Simulation summary

Calculations on RhHf2Sc (space group Immm) with r²SCAN yield a bare plasma frequency ω_pl of 4.25 eV, a Fermi-surface rms average of v_F of 4.75 ×10⁵ m/s, a ρ·λ of 13.7 ×10⁻¹⁶ Ω m², a lowest plasma frequency ω_p of 3.51 eV, a largest principal plasma frequency of 5.42 eV and a resistivity–mean free path product along the best axis of 8.75 ×10⁻¹⁶ Ω m².
Calculations on C11H12O4 (space group Cc) with r2SCAN+rVV10 yield a VB1–VB2 splitting of 0.00 eV.
With r²SCAN, we obtain for AlCo3 (space group Pmmn) an Al atomic magnetic moment μ(Al) of -0.08 μB.
With r²SCAN, we obtain for Bi5La3O12 (space group I-43m) an average Bader volume of La of 18.5 Å3, an average Bader volume of Bi of 25.6 Å3 and an average Bader volume of O of 15.2 Å3.
With r²SCAN, we obtain for Al6AuPtLa2 (space group P4mm) a Re ε_r at 633 nm wavelength of -4.9 and an imaginary part of the dielectric function at 633 nm of 22.
Calculations on Ti5CuBi3 (space group P63/mcm) with r²SCAN yield a 3d orbital population per Ti atom (occupied states) of 3.1, a Ti 3d-band center vs. E_F (occupied states) of -1.55 eV, a 3d orbital population per Cu atom (occupied states) of 9.6, a Cu 3d-band center vs. E_F (occupied states) of -3.36 eV, a 6s orbital population per Bi atom (occupied states) of 1.6 and a Bi 6s-band center vs. E_F (occupied states) of -12.00 eV.
With r2SCAN+rVV10, we obtain for SmH2Br (space group R-3m) an atomic volume of 16.6 Å3/atom.
With r2SCAN + SOC, we obtain for CaKCl3 (space group Cmcm) a r2SCAN E_g w/ SOC of 5.88 eV.
Calculations on Zn3V4(PO4)6 (space group P-1) with r2SCAN+U yield an elastic modulus c44 of 74.3 GPa, an elastic modulus c55 of 54.8 GPa, an elastic modulus c66 of 53.8 GPa, an elastic modulus c14 of -3.0 GPa, an elastic modulus c15 of -14.5 GPa and an elastic modulus c16 of -2.6 GPa.
Calculations on GdCBr (space group C2/m) with r2SCAN+rVV10 yield a d ln M/d ln V of 0.02 and a B of 30.7 GPa.
Calculations on AgIr2Mg3 (space group P4/mmm) with r²SCAN yield a G-modulus of 61.3 GPa, an E-modulus of 157 GPa, a Poisson's coefficient ν of 0.28, a density of 9.97 g cm⁻³, a B of 116 GPa and a universal anisotropy of 0.59.
Calculations on AlNbTi4 (space group Cmcm) with r²SCAN yield a bare plasma frequency ω_pl of 1.29 eV, a Fermi-surface rms average of v_F of 1.69 ×10⁵ m/s, a ρ·λ of 53.3 ×10⁻¹⁶ Ω m², a lowest plasma frequency ω_p of 1.02 eV, a largest principal plasma frequency of 1.44 eV and a resistivity–mean free path product along the best axis of 44.3 ×10⁻¹⁶ Ω m².